[r²SCAN+D3(BJ)] ordered ZnCl1.5Br0.5 (Pmm2), Cd on the Zn site (Cd_Zn) (next to 2 Br and 2 Cl), 1 out of 8: cell parameter a = 3.739 Å, b-axis lattice constant = 3.770 Å, length of lattice vector c = 10.85 Å, average of the 4 shortest interatomic distances from the doping site = 2.537 Å, volumetric strain based on volume per atom = 2.357 %
[PBEsol] Cu4PdPt4 (I4/mmm), (1 1 0) surface plane, 11.3 Å thick layer: density of electronic states g(E) within roughly 0.2 eV on either side of the Fermi level = 0.903 states/eV per atom
[BEEF-vdW] Zn3STe2 (Imm2), (0 1 0) surface plane, 12.4 Å thick layer: theoretical electronic band gap = 1.39 eV
[BLYP] MnTi2Ba3O9 (P-3m1), neutral Ti vacancy (V_Ti), relative to the pure elements, supercell of 30 atoms (remark: doubtful: it includes the strain energy of another functional's geometry): defect formation enthalpy ΔHf = 12.43 eV
[r²SCAN] PtRu6Nb5 (C2/m): density of electronic states g(E) within roughly 0.4 eV on either side of the Fermi level = 0.680 states/eV per atom
[r²SCAN] Si2CGe (Pmc21), Al on the Si site (Al_Si) (site 1 of 4), 1 out of 16: density of electronic states g(E) within roughly 0.4 eV on either side of the Fermi level = 0.098 states/eV per atom
[rev-vdW-DF2] CuTeSe (P213) (remark: doubtful: it includes the strain energy of another functional's geometry): heat of formation = -0.05 eV per atom
[r²SCAN] ordered W0.6875Mo0.3125 (Pm), neutral W vacancy (V_W) (site 3 of 8), W-rich environment, 32 atoms per supercell (remark: doubtful): defect formation enthalpy ΔHf = 3.65 eV
[TM] AlIn2Sc3 (P4/mmm), neutral Sc vacancy (V_Sc) (next to 8 In and 4 Sc), relative to the pure elements, supercell of 24 atoms (remark: doubtful: it includes the strain energy of another functional's geometry): defect formation enthalpy ΔHf = 1.70 eV
[r²SCAN] trimanganese silicide (Mn3Si) (R-3m): magnetic moment = 1.82 μB/atom
[HISS] Nb2Sn2PtS10 (Cm) (remark: doubtful): electron effective mass m* = 0.70 m_e
[LDA] MgAs2, (001)-oriented slab, around 8 Å in thickness: valence band maximum below the vacuum level = 4.68 eV